Calculated properties

Within r2SCAN meta-GGA, the 17 O atoms (those within 4 Å of the defect) at an O vacancy holding one H (charge -1; as H on metal; the missing O was bonded to 2 In and 1 Ga; nearest metals In at 1.9 Å, In at 1.9 Å, Ga at 1.9 Å, In at 3.3 Å and Ga at 3.5 Å) in amorphous indium gallium oxide with an atomic In:Ga ratio of 1:2 (remark: not checked against measurements; a learned potential made the glass; metals trap two of the electrons, and in HSE06 such forms are almost never as stable as charge +1; without the cell's charged background, about 0.2 eV higher per unit of positive charge) is found to have a site-averaged initial-state O 1s CLBE shift relative to the same sites without the defect of -0.11 eV.
Sn at the Σ7 (321)[-111] symmetric tilt grain boundary in bcc Mo (substituting for Mo, 1.08 solute atoms per nm²) was studied in r²SCAN + Landauer transport (remark: this method missed its lab check on pure metals' clean boundaries; may not be converged), where its change in specific resistance relative to the clean grain boundary equals 0.060 fΩ m², its specific resistance (resistance × area) equals 0.827 fΩ m², its ⟨R⟩, average electron reflection probability equals 49.6 % and its Landauer conductance per unit area equals 0.6005 ×10¹⁵ S/m².
Within HSE06 (partly with r²SCAN force constants) + T-matrix and Boltzmann transport, the Mn_{Sn} defect in rutile SnO2 (neutral, 3 unpaired electrons, 1e20 defects/cm³) (remark: the same calculation in r2SCAN missed its lab check; leaves out scattering by the defect's spin or reorientation) is found to have an in-plane (⊥ c) lattice thermal conductivity at 300 K of 36.2 W/m-K and a κ_L ∥ c at 300 K of 52.0 W/m-K.
Within optB88-vdW//rev-vdW-DF2, the reaction Rh(MeCp)(chd)* → Rh(MeCp)* + chd* on Rh(111) precovered with 7.6 O per nm² (1.57 nm² cell, chd: 1,3-cyclohexadiene) (remark: the same calculation in rev-vdW-DF2 missed its lab check on clean surfaces' barriers; the layer has a lower arrangement that the search missed; the search may have missed a lower arrangement of the layer; DFT didn't follow the whole path; it binds differently on the clean surface; the clean surface's value is doubtful) is found to have a transition-state energy relative to that on the clean surface, both referenced to the gas phase of -0.34 eV.
Within DFT (PBEsol), the Re_{C} defect in 4H-SiC (4H polytype, quasi-cubic (k) C site, charge +1, 2 unpaired electrons, Re relaxed off the site) (remark: from a small supercell, whose images affect the defect strongly) is found to have a distance r(Re–Si) to the 4th nearest Si (counting atoms neighbouring Re or its site before relaxation) of 2.62 angstrom and a radial force constant for the 4th shortest Re–Si contact (counting Si atoms neighbouring Re or its unrelaxed site) of 2.0 eV/Å².
Within PBEsol at r²SCAN's lattice, N on O's site next to Ti on Hf's site in HfO2 [Pca21] (charge +1, at a 3-fold site of O, C1 symmetry) is found to have a nitrogen–oxygen bond distance in the defect center of 1.486 angstrom.
interstitial H in amorphous In-Si-O with an In/Si atomic ratio of 5/1 was studied in HISS (remark: a learned potential made the glass; not checked against measurements; leaves out levels buried in the valence band; some of its traps are shallow in r2SCAN, and may ionise in a larger cell), where its σ across sites of the filled Kohn–Sham defect level (charge -1), hydroxyl with a trapped electron pair equals 0.45 eV.
Si-N bond breaking by HF2⁻(aq) in SiCN modeled as a SiF3-N(CH3)2 cluster (3 further explicit waters, etchant at 1 mol/L, associative path) was studied in PBE0-D3(BJ)/SMD//B3LYP-D4 (remark: this method missed its lab check; the change with temperature is unreliable; ωB97M-V's Si-N barriers are far below those from measured etch rates), where its lg(k/s⁻¹) per bond from Eyring theory at 80 °C and c(etchant) = 1 mol/L equals 4.7.
Within PBE0-D3(BJ)//ωB97X-D3(BJ), the gas-phase abstraction Co(N,N,N',N'-tetramethylethylenediamine)Cl2 + NH2 → Co(CH3N(CH3)CH2CHN(CH3)CH3)Cl2 + NH3 (tmeda: tetramethylethylenediamine) (remark: the same calculation in ωB97M-V missed its lab check on activation energies; spin-contaminated) is found to have an activation enthalpy ΔH‡ at 298 K for the triplet pathway from isolated reactants of -22.8 kJ mol⁻¹.
A Zr atom (bonded to 6 O at 1.95 to 2.46 Å and 1 H at 1.98 Å; bonded to the added H; 1.4 Å into the amorphous ZrO2 from the interface) at interstitial H (charge -1; 3.1 Å into the amorphous ZrO2 from the interface) in a stack of bilayer of a-ZrO2 on top of a-SiO2 was studied in HSE06 hybrid DFT (remark: one small model of the interface), where its ground-state IAO charge of Zr equals 1.55 e.
The Cl_{O} defect in bixbyite Y2O3 (net spin 1 μB at charge 0 and 2 μB at charge -1) was studied in HSE06 hybrid DFT (remark: the carrier changes its orbital on the way; from an extrapolated curve; such barriers missed their lab check, and real ones can be far lower), where its Marcus barrier height for electron trapping at the defect with charge 0 equals 0.11 eV.
Within LDA on PBEsol geometries, randomly placed Nb atoms on Ni sites in NiSi [Pnma] (3.1 per 100 lattice sites, or 6% of the Ni sites) is found to have a g(E_F), electronic density of states per atom at the Fermi level of 0.33 states/(eV atom).
GaMe3 adsorbed on graphite(0001) (coverage 0.77 per nm², intact) was studied in r²SCAN+rVV10, where its shortest nonbonded distance from Ga of the adsorbed species to C of the substrate surface equals 3.20 angstrom.
The K_{Nb} defect in ferroelectric LiNbO3 [R3c] was studied in DD-RSH-CAM, where its upper limit of the stable charge-state range equals 4 e and its lowest charge state that is stable equals -4 e.
The Au_{Al} defect in AlN (net spin 1 μB at charge -1 and 0 μB at charge -2) was studied in DD-r²SCAN (remark: such values missed their lab check), where its vertical photoluminescence energy for electron capture at charge -1 equals 2.65 eV, its vertical defect-to-conduction-band transition energy, initial charge -2 equals 4.09 eV, its vertical photoluminescence energy for hole capture at charge -2 equals 2.56 eV and its vertical absorption energy for exciting a valence band electron to the defect at charge -1 equals 4.00 eV.
Within HSE06-D3(BJ)//r²SCAN+rVV10, the etch step (*Ge)SiI3 + I(g) → *Ge• + SiI4(g) (I• breaking the last Si-Ge back bond, from the Si side) on Ge(111) with a full layer of H, one on each top Ge atom (1.25 nm² cell) (remark: this method missed its lab check on barriers; a barrierless path may exist; its electronic state is in doubt; semilocal DFT tends to lower or remove radicals' barriers) is found to have an E(TS) − E(adsorbed state) of 0.71 eV, an activation energy of the reverse reaction, measured from the adsorbed products of 0.71 eV and an overall activation barrier including product desorption (maximum energy increase from any state to a subsequent one) of 0.75 eV.
SiH3N(CH3)2(ads) → SiH2N(CH3)2(ads) + H(ads) on WSi2(112) (tetragonal, Si termination, Br precoverage 6.4 nm⁻²) (1.24 nm² cell) was studied in harmonic transition-state theory on rev-vdW-DF2 (remark: this method missed its lab check on clean surfaces' barriers; the surface itself rearranges; the layer has a lower arrangement that the search missed; the layer rearranges into a higher form than its reference, and a lower one may exist; DFT didn't follow the whole path; may be too fast, as any rise to the separated fragments isn't counted), where its 200 °C forward rate constant, log10(k/s⁻¹) equals -0.6, its 300 °C forward rate constant, log10(k/s⁻¹) equals 1.2 and its 400 °C forward rate constant, log10(k/s⁻¹) equals 2.5.
An O atom (of a hydroxyl; neighbours Ga at 1.89 Å (which has 4 O), Ga at 2.03 Å (6 O); H at 0.974 Å; 0.97 Å from the defect) at interstitial H (charge +1; as a hydroxyl; nearest metals Ga at 2.3 Å, Ga at 2.5 Å, Ga at 2.5 Å, Ga at 2.7 Å and Ga at 3.2 Å) in amorphous indium gallium oxide with an atomic In:Ga ratio of 1:5 was studied in r2SCAN meta-GGA (remark: not checked against measurements; a learned potential made the glass; without the cell's charged background, about 0.2 eV higher per unit of positive charge; with the core hole its sign may differ), where its O 1s binding energy shift without final-state effects, relative to the O average in the defect-free film equals 0.83 eV and its ΔE_B(O 1s, initial state) with respect to the same site in the defect-free cell equals 1.31 eV.
Within ωB97M-V/SMD//B3LYP-D4 with no outer waters, the aqueous [Zr(C5H8NO4)(OH)3(H2O)] complex (distorted octahedral, singlet, ligand bound by 2 carboxyl O, protonated at amine N; ligand, in any protonation state: L-glutamate) is found to have a highest occupied molecular orbital (HOMO) energy of -10.346 eV, a LUMO energy level (E_LUMO, potentially a diffuse state) of 0.693 eV, a solvation free energy (continuum model) of -203.5 kJ mol⁻¹ and a dipole moment of 14.34 D.
The Pd_{In} defect in InP (net spin 2 μB at charge -1 and 1 μB at charge -2) was studied in HSE06 hybrid DFT (remark: the spin is unsure; such energies were too low in their lab check), where its vertical defect-to-conduction-band transition energy, initial charge -2 equals 0.29 eV and its vertical photoluminescence energy for hole capture at charge -2 equals 1.06 eV.
Within HSE06 on r²SCAN geometries, an O atom (bonded to 1 Ga and 3 Zn; to 1 Ga and 2 Zn without the defect; 3.43 Å from the defect) at interstitial H (charge -1; as H on metal; nearest metals Ga at 1.6 Å, Zn at 2.1 Å, Ga at 2.3 Å, Ga at 2.9 Å and Ga at 3.1 Å) in amorphous Ga-Zn oxide (Ga:Zn = 2:1) (remark: such values missed their lab check; a learned potential made the glass; usually not the lowest form at this charge; includes a lasting rearrangement of the glass; the sign means little, as η is near 1) is found to have a ¹⁷O quadrupole coupling constant (C_Q) of 3.48 MHz.
Within r²SCAN+rVV10 with HSE06 band edges, the W_{Ga} defect in ordered Ga0.5Al0.5Sb [P-4m2] (an ordered alloy) (remark: such peaks were too low in GaN) is found to have a luminescence band maximum for radiative capture of a hole by the defect with charge 0 of 0.62 eV.
Within DFT (PBEsol), Ca/Si co-substituted wurtzite GaN with cation-site fractions of 8.33% Ca and 8.33% Si ((0001) film at 0% biaxial strain, one quasi-random Ga40Ca4Si4N48 cell, single domain) (remark: not checked against measurements) is found to have an elastic constant C11 of 303 GPa, an elastic constant C12 of 120 GPa, an elastic constant C13 of 100 GPa, an elastic constant C33 of 324 GPa and an elastic constant C44 of 79 GPa.
A gain peak (mostly the umbrella of CH3 bonded to Pt) in the infrared difference spectrum (after less before, reacting groups only, field normal to the surface, 20 cm-1 line width) of the step Pt(MeCp)Me3 → Pt(MeCp)Me2* + Me* on bare Ir(111) (1.0 nm² cell) was studied in r²SCAN+rVV10 (remark: such values missed their lab check in r2SCAN+rVV10; other bonds also changed, which the equation doesn't show; the product may have lower forms), where its ω_harm equals 1215 cm^-1.